Computed values

Crystal, Symmetry, Case, Functional, Result
strontium silicide (SrSi2), R-3m, "(11-20) face, 7.8 Å thick layer", PW91, electron work function 2.95 eV
ruthenium germanide (RuGe), Pm-3m, -, PET-OMAD-S (machine-learned potential), longitudinal sound velocity v_l (polycrystalline) 5.552 km/s; v_t (polycrystal) 2.814 km/s; θ_D from elastic constants 394.8 K